DFT-LDA predicts that AlCu (space group P2_1/m) (remark: doubtful: it includes the strain energy of another functional's geometry) has a heat of formation of -0.19 eV/atom. In experiments on AlCu (C2/m), the formation enthalpy is -9.5 kcal/mol (298 K).

mBEEF gives Ca4MgIn3 (space group R-3m) (remark: doubtful: it includes the strain energy of another functional's geometry) a heat of formation of -0.44 eV/atom.

r2SCAN meta-GGA gives Cd2ZnHgSe2Te2 (space group Cm) (remark: doubtful: it includes the strain energy of another functional's geometry) a heat of formation of -0.50 eV/atom.

r2SCAN meta-GGA gives Mn6In3GaAl2 (space group Cm) a heat of formation of -0.09 eV/atom.

DFT (PBEsol) predicts that Y8ON3 (space group C222) has a heat of formation of -1.41 eV/atom.

mBEEF predicts that YLuGe2O7 (space group C2) has a heat of formation of -2.91 eV/atom.

DFT (PBEsol) predicts that WNi2Si3 (space group Pmc2_1) has a heat of formation of -0.48 eV/atom.

r2SCAN+rVV10 predicts that Mn6Co5Ni (space group Immm) has a heat of formation of -0.21 eV/atom.

r2SCAN+D3(BJ) gives CdTe (space group Pbca) (remark: doubtful: it includes the strain energy of another functional's geometry) a heat of formation of -0.46 eV/atom. When CdTe (F-43m) is measured, the formation enthalpy is -24.3 kcal/mol (298 K).

PET-MAD-S 1.6 (machine-learned potential) gives V4Mo (space group R-3m) a heat of formation of -0.10 eV/atom.

r2SCAN+SOC gives TiCuSb (space group I4/mmm) (remark: doubtful: it includes the strain energy of another functional's geometry) a heat of formation of -0.27 eV/atom.

DFT (PBEsol) predicts that Co2NiPtB4 (space group Cm) has a heat of formation of -0.24 eV/atom.

WC gives Zr3Ti2Ag (space group P4/mmm) (remark: doubtful: it includes the strain energy of another functional's geometry) a heat of formation of -0.03 eV/atom.

mBEEF predicts that Fe5Si2Ge (space group I4/mmm) (remark: doubtful: it includes the strain energy of another functional's geometry) has a heat of formation of -0.22 eV/atom.

r2SCAN meta-GGA gives Mg2SnO4 (space group Cmc21) a heat of formation of -2.46 eV/atom.

rMS-RPBEl gives BaSrBiAt (space group R3m) (remark: doubtful: it includes the strain energy of another functional's geometry) a heat of formation of -1.34 eV/atom.